Calculated properties

ThCr2Si2-type BaRh2As2 (space group I4/mmm), (101) surface plane, 3.8 Å thick / DFT (PBEsol) / E_vac − EF: 4.37 eV